Computed values

compound; symmetry; theory; remark; result
PbSi3CGe3; R3m; MACE-MPA-0 (machine-learned potential); -; enthalpy of formation 0.33 eV/atom
orthorhombic GaVO4; Cmcm, #63; r²SCAN+D3(BJ)-ATM; doubtful; effective mass of electrons 3.41 m_e